Computed values

We ran r²SCAN on PbGa2O5 (Cmcm, no. 63) and found that its hole polaron level above the VBM is 1.80 eV and its hole self-trapping energy is 0.69 eV.

We ran r²SCAN on cubic TaC and found that its crystal density is 14.43 g cm⁻³, its formation energy with respect to competing phases is -29 meV per atom, its energy of cohesion is 8.43 eV per atom and its DOS(EF) is 0.30 per eV per atom. When TaC (Fm-3m) is measured, the density is 14.5 g/cm³ (NaCl type, X-ray density) and the cohesive energy is 1635 kJ/mol (B1).